Compound; Symmetry; Theory; Formation energy [eV per atom]
GdSCl; Pmmn; r2SCAN+rVV10; -2.49